crystal	space group	system	functional	lowest ω_opt(Γ) (< 0 if imaginary) [1/cm]
In2AlAsSb2	P3m1	+1% biaxial strain in the (0001) plane	DFT (PBEsol)	24.33